Relaxed structures from a DFT study of these cases:
- bis(ethylcyclopentadienyl)ruthenium adsorbed on a full inhibitor layer of trimethoxy(propyl)silane (bound by Si(nPr)(OMe)3 → SiC6H15O3* + ½ H2; 1.4 per nm²) on bare Co(0001)
- the reaction Ru(EtCp)2 → C14H17Ru* + H* (by C-H scission; Ru(EtCp)2 = bis(ethylcyclopentadienyl)ruthenium) at a full inhibitor layer of trimethoxy(propyl)silane (bound by Si(nPr)(OMe)3 → SiC6H15O3* + ½ H2; 1.4 per nm²) on bare Co(0001)
- the reaction Ru(EtCp)2 → Ru(EtCp)* + EtCp* (Ru(EtCp)2 = bis(ethylcyclopentadienyl)ruthenium) at a full inhibitor layer of trimethoxy(propyl)silane (bound by Si(nPr)(OMe)3 → SiC6H15O3* + ½ H2; 1.4 per nm²) on bare Co(0001)
- bis(ethylcyclopentadienyl)ruthenium adsorbed on a full inhibitor layer of trimethoxy(propyl)silane (bound by Si(nPr)(OMe)3 → SiC6H15O3* + ½ H2; 1.4 per nm²), less one molecule per cell, on bare Co(0001)
- the reaction Ru(EtCp)2 → C14H17Ru* + H* (by C-H scission; Ru(EtCp)2 = bis(ethylcyclopentadienyl)ruthenium) at a full inhibitor layer of trimethoxy(propyl)silane (bound by Si(nPr)(OMe)3 → SiC6H15O3* + ½ H2; 1.4 per nm²), less one molecule per cell, on bare Co(0001)
- the reaction Ru(EtCp)2 → Ru(EtCp)* + EtCp* (Ru(EtCp)2 = bis(ethylcyclopentadienyl)ruthenium) at a full inhibitor layer of trimethoxy(propyl)silane (bound by Si(nPr)(OMe)3 → SiC6H15O3* + ½ H2; 1.4 per nm²), less one molecule per cell, on bare Co(0001)

They can include metastable forms and reference structures, such as a clean host or a free molecule. Learned potentials proposed many of the starting structures, and made any amorphous part.

A slab (C6Co112H15O3Si, net moment 199.5 μB), relaxed in r2SCAN+rVV10 with the first 56 atoms held:
137
Lattice="13.0347 0 0 -6.5174 11.2884 0 0 0 25" pbc="T T F"
Co 3.724 0.537 6
Co 10.242 0.537 6
Co -0.466 1.344 6
Co 6.052 1.344 6
Co 1.862 2.15 6
Co 8.38 2.15 6
Co 4.19 2.957 6
Co 10.707 2.957 6
Co 0 3.763 6
Co 6.517 3.763 6
Co 2.328 4.569 6
Co 8.845 4.569 6
Co -1.862 5.375 6
Co 4.655 5.375 6
Co 0.465 6.182 6
Co 6.983 6.182 6
Co -3.724 6.988 6
Co 2.793 6.988 6
Co -1.397 7.794 6
Co 5.121 7.794 6
Co 0.931 8.601 6
Co 7.448 8.601 6
Co -3.259 9.407 6
Co 3.259 9.407 6
Co -0.931 10.213 6
Co 5.586 10.213 6
Co -5.121 11.02 6
Co 1.397 11.02 6
Co 5.121 0.269 8.001
Co 11.638 0.269 8.001
Co 0.931 1.075 8.001
Co 7.448 1.075 8.001
Co 3.259 1.881 8.001
Co 9.776 1.881 8.001
Co -0.931 2.688 8.001
Co 5.586 2.688 8.001
Co 1.397 3.494 8.001
Co 7.914 3.494 8.001
Co 3.724 4.3 8.001
Co 10.242 4.3 8.001
Co -0.465 5.107 8.001
Co 6.052 5.107 8.001
Co 1.862 5.913 8.001
Co 8.38 5.913 8.001
Co -2.328 6.719 8.001
Co 4.19 6.719 8.001
Co 0 7.526 8.001
Co 6.517 7.526 8.001
Co -4.19 8.332 8.001
Co 2.328 8.332 8.001
Co -1.862 9.138 8.001
Co 4.655 9.138 8.001
Co 0.466 9.945 8.001
Co 6.983 9.945 8.001
Co -3.724 10.751 8.001
Co 2.793 10.751 8.001
Co 3.727 0.542 10.048
Co 10.25 0.547 10.049
Co -0.461 1.347 10.048
Co 4.195 2.968 10.049
Co -1.854 5.385 10.05
Co -0.933 10.217 10.05
Co 5.594 10.218 10.047
Co 1.4 11.032 10.048
Co 6.056 1.349 10.057
Co 1.863 2.173 10.073
Co 8.385 2.16 10.057
Co 10.71 2.966 10.053
Co 0.014 3.77 10.075
Co 6.523 3.769 10.053
Co 2.32 4.584 10.108
Co 8.853 4.577 10.063
Co 4.651 5.395 10.077
Co 0.493 6.187 10.079
Co 6.994 6.186 10.053
Co -3.715 6.995 10.062
Co -1.385 7.797 10.057
Co 5.115 7.786 10.07
Co 0.946 8.605 10.073
Co 7.457 8.609 10.052
Co -3.254 9.41 10.063
Co 3.253 9.402 10.066
Co -5.111 11.024 10.054
Co 2.791 6.99 10.156
Co 4.673 9.168 11.949
Co 5.122 0.274 11.979
Co 11.642 0.275 11.978
Co 0.926 1.045 11.96
Co 7.452 1.088 11.981
Co 3.275 1.846 11.959
Co 9.772 1.894 11.982
Co -0.951 2.68 11.958
Co 5.597 2.685 11.972
Co 7.922 3.498 11.988
Co 3.741 4.263 11.998
Co 10.241 4.303 11.985
Co -0.491 5.119 11.966
Co 6.079 5.094 11.964
Co 8.392 5.916 11.988
Co -2.324 6.73 11.985
Co -0.004 7.522 11.978
Co 6.553 7.531 11.96
Co -4.178 8.335 11.99
Co -1.864 9.142 11.983
Co 6.991 9.94 11.981
Co 0.442 9.978 11.954
Co -3.723 10.747 11.987
Co 2.801 10.795 11.955
Co 1.377 3.45 12.113
Co 4.244 6.738 12.082
Co 2.311 8.408 12.068
Co 1.818 5.93 12.241
C 2.348 4.561 13.491
H 0.772 3.033 13.758
H 3.41 4.459 13.862
O 4.118 6.704 14.23
Si 2.43 6.825 14.186
O 2.284 8.518 14.26
C 1.464 3.727 14.385
H 1.083 10.173 14.439
H 6.023 7.261 14.72
H 0.245 8.629 14.736
H 2.951 2.219 14.827
H 0.727 4.355 14.886
H 4.814 8.56 14.887
C 1.18 9.178 14.886
C 5.002 7.492 15.032
C 2.213 2.83 15.356
O 1.796 6.334 15.621
H 1.532 2.159 15.883
H 1.373 9.288 15.956
H 2.737 3.443 16.092
H 4.877 7.228 16.084
C 2.152 6.817 16.906
H 2.671 7.778 16.862
H 2.805 6.094 17.403
H 1.245 6.937 17.501

A slab (C20Co112H33O3RuSi, net moment 200.3 μB), relaxed in r2SCAN+rVV10 with the first 56 atoms held:
170
Lattice="13.0347 0 0 -6.5174 11.2884 0 0 0 27.5" pbc="T T F"
Co 3.724 0.537 6
Co 10.242 0.537 6
Co -0.466 1.344 6
Co 6.052 1.344 6
Co 1.862 2.15 6
Co 8.38 2.15 6
Co 4.19 2.957 6
Co 10.707 2.957 6
Co 0 3.763 6
Co 6.517 3.763 6
Co 2.328 4.569 6
Co 8.845 4.569 6
Co -1.862 5.375 6
Co 4.655 5.375 6
Co 0.465 6.182 6
Co 6.983 6.182 6
Co -3.724 6.988 6
Co 2.793 6.988 6
Co -1.397 7.794 6
Co 5.121 7.794 6
Co 0.931 8.601 6
Co 7.448 8.601 6
Co -3.259 9.407 6
Co 3.259 9.407 6
Co -0.931 10.213 6
Co 5.586 10.213 6
Co -5.121 11.02 6
Co 1.397 11.02 6
Co 5.121 0.269 8.001
Co 11.638 0.269 8.001
Co 0.931 1.075 8.001
Co 7.448 1.075 8.001
Co 3.259 1.881 8.001
Co 9.776 1.881 8.001
Co -0.931 2.688 8.001
Co 5.586 2.688 8.001
Co 1.397 3.494 8.001
Co 7.914 3.494 8.001
Co 3.724 4.3 8.001
Co 10.242 4.3 8.001
Co -0.465 5.107 8.001
Co 6.052 5.107 8.001
Co 1.862 5.913 8.001
Co 8.38 5.913 8.001
Co -2.328 6.719 8.001
Co 4.19 6.719 8.001
Co 0 7.526 8.001
Co 6.517 7.526 8.001
Co -4.19 8.332 8.001
Co 2.328 8.332 8.001
Co -1.862 9.138 8.001
Co 4.655 9.138 8.001
Co 0.466 9.945 8.001
Co 6.983 9.945 8.001
Co -3.724 10.751 8.001
Co 2.793 10.751 8.001
Co 3.723 0.544 10.044
Co -0.455 1.342 10.031
Co 4.207 2.966 10.048
Co -1.856 5.367 10.043
Co 7.002 6.195 10.041
Co 7.433 8.618 9.999
Co -0.937 10.212 10.037
Co 5.584 10.22 10.029
Co -5.102 11.022 10.048
Co 1.388 11.039 10.049
Co 10.243 0.56 10.053
Co 6.071 1.343 10.065
Co 1.87 2.177 10.067
Co 8.385 2.165 10.137
Co 10.694 2.958 10.065
Co 0.016 3.767 10.062
Co 6.54 3.768 10.052
Co 2.321 4.585 10.102
Co 8.841 4.581 10.079
Co 4.651 5.396 10.059
Co 0.491 6.186 10.087
Co -3.7 6.998 10.067
Co 2.784 6.986 10.149
Co -1.398 7.797 10.082
Co 5.101 7.788 10.053
Co 0.939 8.591 10.063
Co -3.242 9.409 10.069
Co 3.238 9.41 10.057
Co 0.947 1.048 11.943
Co -0.927 2.683 11.927
Co 6.068 5.13 11.927
Co 6.525 7.549 11.928
Co -4.279 8.371 11.944
Co 4.659 9.175 11.929
Co 0.439 9.952 11.925
Co 2.793 10.788 11.948
Co 5.122 0.269 11.961
Co 11.666 0.27 11.952
Co 3.288 1.839 11.954
Co 5.618 2.682 11.963
Co 3.754 4.264 11.981
Co 10.214 4.292 12.003
Co -0.474 5.105 11.961
Co 8.392 5.989 12.026
Co -0.028 7.51 12.008
Co 6.977 9.961 11.954
Co -3.716 10.739 12.025
Co 7.44 1.063 12.109
Co 9.81 1.861 12.106
Co 1.405 3.452 12.11
Co 7.9 3.576 12.087
Co -2.301 6.658 12.062
Co 4.234 6.752 12.059
Co 2.3 8.398 12.054
Co -1.836 9.167 12.071
Co 1.827 5.928 12.259
C 2.402 4.552 13.492
H 0.867 3.006 13.817
H 3.475 4.475 13.842
Ru -3.028 8.026 13.87
C 8.714 1.149 14.006
C 8.888 3.474 14.04
C 7.363 1.692 14.077
C 9.679 2.237 14.099
C 7.49 3.147 14.1
O 4.171 6.75 14.239
Si 2.479 6.816 14.184
H 8.96 0.149 14.35
H 11.852 0.353 14.263
O 2.267 8.508 14.31
C 1.559 3.703 14.418
H 9.291 4.425 14.379
H 0.827 9.978 14.413
H 6.729 3.806 14.499
H 6.026 7.543 14.535
H 6.546 1.17 14.562
H -1.372 2.87 14.616
H 0.219 8.349 14.706
H 3.07 2.205 14.796
H 4.693 8.665 14.887
C 1.066 9.018 14.883
H -5.348 9.491 14.942
C 10.901 2.177 14.993
H 0.846 4.327 14.956
H -1.254 5.37 15.009
C 5.026 7.626 14.969
C 11.508 0.8 15.207
C -4.471 8.968 15.293
C 2.363 2.823 15.361
H -2.919 10.58 15.355
H 7.861 6.854 15.539
C -3.183 9.545 15.513
C 8.656 7.58 15.609
H 10.795 0.108 15.661
O 1.917 6.303 15.653
H 12.379 0.864 15.863
H 1.716 2.157 15.937
H 10.6 2.577 15.973
C -3.05 7.29 16.04
H 5.057 7.325 16.02
C -2.314 8.512 15.966
H 1.204 9.169 15.96
H 2.928 3.447 16.058
C -1.216 5.544 16.09
H -1.277 8.637 16.236
H -0.455 6.305 16.259
H 9.703 5.221 16.392
H -0.889 4.628 16.587
C -2.579 5.987 16.6
H 2.78 7.819 16.812
C 2.336 6.822 16.9
H 3.074 6.154 17.355
H 1.471 6.886 17.567
H -2.543 6.084 17.693

A slab (C6Co112H15O3Si, net moment 200 μB), relaxed in r2SCAN+rVV10 with the first 56 atoms held:
137
Lattice="13.0347 0 0 -6.5174 11.2884 0 0 0 25" pbc="T T F"
Co 3.724 0.537 6
Co 10.242 0.537 6
Co -0.466 1.344 6
Co 6.052 1.344 6
Co 1.862 2.15 6
Co 8.38 2.15 6
Co 4.19 2.957 6
Co 10.707 2.957 6
Co 0 3.763 6
Co 6.517 3.763 6
Co 2.328 4.569 6
Co 8.845 4.569 6
Co -1.862 5.375 6
Co 4.655 5.375 6
Co 0.465 6.182 6
Co 6.983 6.182 6
Co -3.724 6.988 6
Co 2.793 6.988 6
Co -1.397 7.794 6
Co 5.121 7.794 6
Co 0.931 8.601 6
Co 7.448 8.601 6
Co -3.259 9.407 6
Co 3.259 9.407 6
Co -0.931 10.213 6
Co 5.586 10.213 6
Co -5.121 11.02 6
Co 1.397 11.02 6
Co 5.121 0.269 8.001
Co 11.638 0.269 8.001
Co 0.931 1.075 8.001
Co 7.448 1.075 8.001
Co 3.259 1.881 8.001
Co 9.776 1.881 8.001
Co -0.931 2.688 8.001
Co 5.586 2.688 8.001
Co 1.397 3.494 8.001
Co 7.914 3.494 8.001
Co 3.724 4.3 8.001
Co 10.242 4.3 8.001
Co -0.465 5.107 8.001
Co 6.052 5.107 8.001
Co 1.862 5.913 8.001
Co 8.38 5.913 8.001
Co -2.328 6.719 8.001
Co 4.19 6.719 8.001
Co 0 7.526 8.001
Co 6.517 7.526 8.001
Co -4.19 8.332 8.001
Co 2.328 8.332 8.001
Co -1.862 9.138 8.001
Co 4.655 9.138 8.001
Co 0.466 9.945 8.001
Co 6.983 9.945 8.001
Co -3.724 10.751 8.001
Co 2.793 10.751 8.001
Co -0.458 1.348 10.049
Co -3.256 9.41 10.045
Co 3.273 9.421 10.04
Co -0.926 10.227 10.049
Co -5.118 11.023 10.041
Co 3.729 0.548 10.054
Co 10.249 0.548 10.059
Co 6.064 1.357 10.051
Co 1.874 2.167 10.088
Co 8.393 2.159 10.06
Co 4.193 2.963 10.079
Co 10.722 2.964 10.063
Co 0.022 3.766 10.067
Co 6.532 3.77 10.059
Co 2.322 4.583 10.129
Co 8.859 4.577 10.064
Co -1.846 5.378 10.057
Co 4.651 5.372 10.07
Co 0.485 6.207 10.1
Co 6.989 6.188 10.058
Co -3.717 6.994 10.056
Co 2.795 6.991 10.073
Co -1.379 7.797 10.077
Co 5.125 7.8 10.064
Co 0.924 8.598 10.074
Co 7.452 8.604 10.06
Co 5.593 10.218 10.062
Co 1.407 11.027 10.056
Co 5.128 0.268 11.968
Co 11.637 0.276 11.981
Co 0.912 1.056 11.961
Co 7.461 1.082 11.981
Co 9.782 1.888 11.99
Co -0.916 2.689 11.987
Co 5.627 2.675 11.989
Co 7.927 3.499 11.984
Co 10.252 4.297 11.99
Co -0.455 5.079 11.976
Co 6.067 5.114 11.979
Co 8.382 5.912 11.986
Co -2.342 6.71 11.968
Co 4.202 6.739 11.985
Co 6.522 7.53 11.987
Co -4.191 8.328 11.982
Co 2.347 8.381 11.976
Co -1.883 9.166 11.959
Co 4.652 9.152 11.99
Co 6.988 9.943 11.982
Co 0.484 9.977 11.977
Co -3.729 10.75 11.96
Co 2.805 10.759 11.983
Co 3.265 1.856 12.055
Co 1.424 3.455 12.135
Co 3.766 4.287 12.052
Co 1.863 5.934 12.08
Co -0.049 7.557 12.094
C 2.91 3.19 13.45
H 3.421 4.174 13.77
Si 1.706 7.841 14.036
O 2.146 6.241 14.314
O 0.034 7.706 14.263
H 2.65 1.318 14.483
C 2.865 2.367 14.727
H -0.629 9.644 14.682
H 3.676 10 14.725
H -1.813 8.328 14.879
H 4.994 2.079 14.964
C -0.769 8.612 15.022
H 0.743 4.907 15.063
H 2.003 2.698 15.321
O 2.14 8.738 15.339
C 1.579 5.516 15.415
C 4.148 2.462 15.543
C 3.421 9.313 15.542
H 4.198 8.544 15.602
H 4.375 3.498 15.806
H 2.353 4.875 15.835
H -0.497 8.542 16.077
H 1.23 6.205 16.187
H 4.07 1.883 16.465
H 3.392 9.87 16.478

A slab (C20Co112H33O3RuSi, net moment 199.4 μB), relaxed in r2SCAN+rVV10 with the first 56 atoms held:
170
Lattice="13.0347 0 0 -6.5174 11.2884 0 0 0 27.5" pbc="T T F"
Co 3.724 0.537 6
Co 10.242 0.537 6
Co -0.466 1.344 6
Co 6.052 1.344 6
Co 1.862 2.15 6
Co 8.38 2.15 6
Co 4.19 2.957 6
Co 10.707 2.957 6
Co 0 3.763 6
Co 6.517 3.763 6
Co 2.328 4.569 6
Co 8.845 4.569 6
Co -1.862 5.375 6
Co 4.655 5.375 6
Co 0.465 6.182 6
Co 6.983 6.182 6
Co -3.724 6.988 6
Co 2.793 6.988 6
Co -1.397 7.794 6
Co 5.121 7.794 6
Co 0.931 8.601 6
Co 7.448 8.601 6
Co -3.259 9.407 6
Co 3.259 9.407 6
Co -0.931 10.213 6
Co 5.586 10.213 6
Co -5.121 11.02 6
Co 1.397 11.02 6
Co 5.121 0.269 8.001
Co 11.638 0.269 8.001
Co 0.931 1.075 8.001
Co 7.448 1.075 8.001
Co 3.259 1.881 8.001
Co 9.776 1.881 8.001
Co -0.931 2.688 8.001
Co 5.586 2.688 8.001
Co 1.397 3.494 8.001
Co 7.914 3.494 8.001
Co 3.724 4.3 8.001
Co 10.242 4.3 8.001
Co -0.465 5.107 8.001
Co 6.052 5.107 8.001
Co 1.862 5.913 8.001
Co 8.38 5.913 8.001
Co -2.328 6.719 8.001
Co 4.19 6.719 8.001
Co 0 7.526 8.001
Co 6.517 7.526 8.001
Co -4.19 8.332 8.001
Co 2.328 8.332 8.001
Co -1.862 9.138 8.001
Co 4.655 9.138 8.001
Co 0.466 9.945 8.001
Co 6.983 9.945 8.001
Co -3.724 10.751 8.001
Co 2.793 10.751 8.001
Co 3.729 0.536 10.042
Co 10.247 0.572 10.043
Co 6.056 1.346 10.044
Co -0.45 1.359 10.049
Co 1.88 2.16 10.039
Co 4.206 2.965 10.038
Co 0.002 3.76 10.046
Co 6.992 6.191 10.039
Co 7.457 8.609 10.043
Co -0.933 10.203 10.036
Co 5.595 10.219 10.033
Co -5.109 11.014 10.042
Co 1.394 11.042 10.037
Co 8.392 2.188 10.124
Co 10.732 2.967 10.121
Co 6.527 3.769 10.112
Co 8.845 4.548 10.127
Co 2.319 4.591 10.077
Co -1.871 5.362 10.059
Co 4.66 5.398 10.063
Co 0.49 6.177 10.073
Co -3.72 6.985 10.055
Co -1.383 7.781 10.055
Co 5.108 7.789 10.065
Co 0.939 8.599 10.06
Co -3.248 9.401 10.055
Co 3.251 9.407 10.051
Co 2.785 6.985 10.157
Co 11.653 0.247 11.931
Co 3.263 1.846 11.948
Co 3.739 4.287 11.945
Co -0.467 5.108 11.934
Co 6.535 7.566 11.943
Co 4.67 9.169 11.947
Co 0.438 9.976 11.931
Co 2.804 10.797 11.918
Co 5.11 0.236 11.951
Co 0.962 1.038 11.961
Co 7.472 1.089 11.988
Co 5.573 2.624 11.996
Co 1.427 3.48 12.024
Co 6.074 5.182 11.99
Co 8.405 5.923 11.977
Co -2.319 6.717 11.974
Co 0 7.506 11.984
Co -4.174 8.337 11.98
Co 2.298 8.418 12.043
Co -1.859 9.122 11.981
Co 7.004 9.945 11.974
Co -3.718 10.733 11.974
Co 9.79 1.903 12.086
Co -0.875 2.647 12.081
Co 10.223 4.296 12.102
Co 4.196 6.762 12.084
Co 7.847 3.528 12.325
Co 1.814 5.894 12.304
H 0.537 2.354 12.948
C 2.381 4.433 13.489
H 3.526 4.486 13.662
C 11.354 2.64 13.828
H 5.404 2.723 13.764
H 5.946 5.176 13.791
C 6.492 3.027 13.883
C 6.808 4.443 13.879
Si 2.263 7.017 14.16
O 2.273 8.725 14.223
H 10.781 0.518 14.356
H -1.33 4.794 14.429
H 1.264 10.501 14.367
H 2.498 1.763 14.458
Ru 9.283 3.089 14.46
O 3.911 6.763 14.464
C 10.865 1.554 14.659
C -1.688 3.805 14.695
H 7.785 6.782 14.69
H 0.264 9.066 14.705
H 0.856 3.696 14.834
C 1.939 3.843 14.828
C 1.255 9.511 14.837
H 5.784 7.44 14.925
C 7.213 2.434 15.016
C 7.75 4.685 14.992
H 4.532 8.692 14.971
C 2.658 2.552 15.202
C 4.751 7.647 15.205
H 3.737 2.717 15.293
H 9.265 6.171 15.342
H 7.039 1.426 15.368
C 8.18 6.062 15.419
O 1.352 6.664 15.498
H 2.145 4.574 15.615
C 7.736 3.506 15.811
C 10.536 2.059 15.946
H 1.466 9.62 15.905
C 10.85 3.453 15.983
H 2.296 2.18 16.164
H 4.626 7.476 16.278
H 10.132 1.486 16.77
H 8.038 3.444 16.848
C 7.723 6.426 16.83
C 1.768 6.971 16.815
H -2.471 5.354 16.898
H 6.646 6.289 16.942
H 2.388 7.873 16.86
H -0.055 4.746 17.085
H 7.962 7.467 17.057
C -2.18 4.34 17.183
H 2.347 6.14 17.239
H 0.883 7.13 17.434
H 8.213 5.8 17.577
C -0.782 4.373 17.809
H 10.125 3.987 17.918
H -0.469 3.372 18.115
H -0.762 5.022 18.686

A slab (C20Co112H33O3RuSi, net moment 199.4 μB), relaxed in r2SCAN+rVV10 with the first 56 atoms held:
170
Lattice="13.0347 0 0 -6.5174 11.2884 0 0 0 27.5" pbc="T T F"
Co 3.724 0.537 6
Co 10.242 0.537 6
Co -0.466 1.344 6
Co 6.052 1.344 6
Co 1.862 2.15 6
Co 8.38 2.15 6
Co 4.19 2.957 6
Co 10.707 2.957 6
Co 0 3.763 6
Co 6.517 3.763 6
Co 2.328 4.569 6
Co 8.845 4.569 6
Co -1.862 5.375 6
Co 4.655 5.375 6
Co 0.465 6.182 6
Co 6.983 6.182 6
Co -3.724 6.988 6
Co 2.793 6.988 6
Co -1.397 7.794 6
Co 5.121 7.794 6
Co 0.931 8.601 6
Co 7.448 8.601 6
Co -3.259 9.407 6
Co 3.259 9.407 6
Co -0.931 10.213 6
Co 5.586 10.213 6
Co -5.121 11.02 6
Co 1.397 11.02 6
Co 5.121 0.269 8.001
Co 11.638 0.269 8.001
Co 0.931 1.075 8.001
Co 7.448 1.075 8.001
Co 3.259 1.881 8.001
Co 9.776 1.881 8.001
Co -0.931 2.688 8.001
Co 5.586 2.688 8.001
Co 1.397 3.494 8.001
Co 7.914 3.494 8.001
Co 3.724 4.3 8.001
Co 10.242 4.3 8.001
Co -0.465 5.107 8.001
Co 6.052 5.107 8.001
Co 1.862 5.913 8.001
Co 8.38 5.913 8.001
Co -2.328 6.719 8.001
Co 4.19 6.719 8.001
Co 0 7.526 8.001
Co 6.517 7.526 8.001
Co -4.19 8.332 8.001
Co 2.328 8.332 8.001
Co -1.862 9.138 8.001
Co 4.655 9.138 8.001
Co 0.466 9.945 8.001
Co 6.983 9.945 8.001
Co -3.724 10.751 8.001
Co 2.793 10.751 8.001
Co 4.2 2.966 10.047
Co 0.011 3.774 10.05
Co 6.995 6.188 10.05
Co 0.925 8.602 10.046
Co 3.255 9.411 10.049
Co 3.732 0.546 10.059
Co 10.253 0.541 10.066
Co -0.458 1.35 10.065
Co 6.06 1.347 10.061
Co 1.873 2.162 10.066
Co 8.386 2.155 10.059
Co 10.711 2.965 10.056
Co 6.525 3.768 10.058
Co 2.33 4.579 10.079
Co 8.853 4.576 10.065
Co -1.857 5.382 10.056
Co 4.655 5.399 10.082
Co 0.483 6.187 10.058
Co -3.718 6.995 10.058
Co 2.821 6.983 10.102
Co -1.392 7.796 10.059
Co 5.115 7.792 10.077
Co 7.454 8.621 10.062
Co -3.25 9.416 10.058
Co -0.926 10.218 10.059
Co 5.598 10.22 10.082
Co -5.115 11.023 10.074
Co 1.401 11.024 10.064
Co 5.14 0.269 11.987
Co 11.642 0.29 12.011
Co 0.94 1.094 11.977
Co 7.455 1.076 11.989
Co 3.27 1.869 11.977
Co 9.77 1.889 11.982
Co -0.932 2.706 11.965
Co 5.602 2.688 11.977
Co 7.925 3.494 11.99
Co 3.768 4.28 11.995
Co 10.244 4.299 11.989
Co -0.481 5.109 11.963
Co 6.082 5.101 11.969
Co 8.39 5.914 11.99
Co -2.326 6.722 11.985
Co -0.007 7.529 11.985
Co 6.55 7.528 11.955
Co -4.166 8.327 11.976
Co 2.277 8.339 11.991
Co -1.863 9.145 11.981
Co 4.633 9.159 11.958
Co 0.466 9.944 11.99
Co 7 9.948 12.035
Co -3.704 10.757 11.981
Co 2.782 10.751 11.985
Co 1.403 3.486 12.053
Co 1.837 5.931 12.1
Co 4.217 6.757 12.108
C 2.389 4.53 13.379
H 3.538 4.616 13.613
Si 2.754 8.083 14.157
H 7.111 9.509 14.199
O 4.033 6.984 14.264
H -0.181 7.108 14.332
H 4.873 11.018 14.395
C -5.987 10.518 14.612
C 12.376 0.029 14.73
H 1.051 3.573 14.743
H 1.941 10.858 14.74
H -1.289 3 14.782
C 1.824 4.349 14.774
O 3.416 9.393 14.94
H 5.812 6.251 14.957
H 1.316 5.274 15.061
H 5.613 8.019 15.149
H -0.08 8.715 15.084
C 5.11 7.051 15.203
C 0.236 7.671 15.186
O 1.638 7.541 15.255
H -3.894 10.893 15.324
C -4.92 11.225 15.253
C -0.333 1.229 15.441
H 3.428 3.1 15.53
C 2.592 10.399 15.5
C -1.265 2.37 15.687
C 1.062 1.157 15.765
H 10.751 1.98 15.786
C 2.897 4.016 15.804
H 3.628 4.825 15.854
H 3.242 11.173 15.913
H -0.192 7.253 16.101
H 4.724 6.907 16.215
H 1.618 1.895 16.316
H 1.967 9.991 16.301
H 0.034 3.756 16.746
Ru 6.569 10.773 16.724
H 2.471 3.89 16.802
C -0.909 3.229 16.894
H -1.68 3.979 17.074
H 6.792 7.939 17.387
H 4.325 9.049 17.406
H -0.807 2.612 17.788
C 6.523 8.89 17.821
C 5.219 9.474 17.839
H 9.93 0.344 18.076
C -5.617 9.79 18.473
C 5.296 10.737 18.512
H -4.558 9.639 18.617
C 10.656 0.313 18.892
C 6.663 10.926 18.896
H 10.998 1.338 19.048
H 0.533 0.497 19.424
H 3.082 10.075 20.021
C 3.455 11.09 20.164
H 9.13 0.439 20.438
H 4.156 11.072 21
